Computed values

Calculations on the gas-phase dipolar dissociation e⁻ + Si(SiH3)3 → Si(SiH3)2⁻ + SiH3⁺ + e⁻ with CCSD(T)//ωB97X-D3(BJ) (remark: not checked against measurements) yield a thermochemical threshold energy at 0 K of 8.69 eV. Calculations on the gas-phase dissociative electron attachment e⁻ + AlMe(NMe2)2 → AlMe(NMe2) + NMe2⁻ with B2GP-PLYP-D3(BJ)//ωB97X-D3(BJ) (remark: not checked against measurements) yield a thermochemical threshold energy at 0 K of 3.45 eV. With PBE0-D3(BJ)//ωB97X-D3(BJ), we obtain for the gas-phase dissociative electron attachment e⁻ + WO2(OH)(OtBu) → WO(OH)(OtBu)⁻ + O (remark: not checked against measurements) a thermochemical threshold energy at 0 K of 6.32 eV. With ωB97M-V//ωB97X-D3(BJ), we obtain for CClBr2⁻ formation by electron attachment to gas-phase CClBr3 with loss of a neutral bromine atom (remark: not checked against measurements) a thermochemical threshold energy at 0 K of 0.01 eV. Calculations on e + SnCl(NH2) → NH2 + SnCl+ + 2e (dissociative ionization, gas phase) with ωB97M-V//ωB97X-D3(BJ) (remark: not checked against measurements) yield a thermochemical threshold energy at 0 K of 10.40 eV. Calculations on the gas-phase dissociative electron attachment e⁻ + AuMe(C2H4) → Au(C2H4)⁻ (as loosely held pieces) + CH3 with CCSD(T)//ωB97X-D3(BJ) (remark: not checked against measurements) yield a thermochemical threshold energy at 0 K of 1.33 eV. With ωB97M-V//ωB97X-D3(BJ), we obtain for the gas-phase dissociative ionization e⁻ + InH2(hmds) → InH(hmds)⁺ + H + 2 e⁻ (hmds: bis(trimethylsilyl)amido) (remark: not checked against measurements) a thermochemical threshold energy at 0 K of 8.90 eV. Calculations on the electron-impact fragmentation of SeHCl gas into the cation SeCl⁺ and the atomic anion H⁻ with CCSD(T)//ωB97X-D3(BJ) (remark: not checked against measurements) yield a thermochemical threshold energy at 0 K of 11.62 eV.